We ran r2SCAN meta-GGA on dipotassium tellurate in Pbcn, no. 60 and found that its total magnetic moment per atom is 0.00 μ_B/atom.